Al(C$_2$H$_5$)Br$_2$ on Al/Sc-terminated Al$_3$Sc(111) by rev-vdW-DF2 (remark: this method missed its lab check on binding energies; some starts fell apart, so it may be short-lived) -> harmonic free energy of adsorption at 10 Pa (200 °C) -0.71 eV, harmonic free energy of adsorption at 10 Pa (300 °C) -0.44 eV, harmonic free energy of adsorption at 10 Pa (400 °C) -0.17 eV
Zn_Mo defect 2.4 Å beneath the Si-terminated hexagonal MoSi$_2$(10-11) surface by r2SCAN+rVV10 on rescaled rev-vdW-DF2 geometries (remark: the same calculation in rev-vdW-DF2 missed its lab check on pure metals; metastable, as a structure with a displaced host atom lies lower) -> substitution energy (Zn taken from solid Zn, Mo returned to solid Mo) 2.93 eV, segregation energy (from the like site 4.6 Å deep, negative if this site is favored) -0.66 eV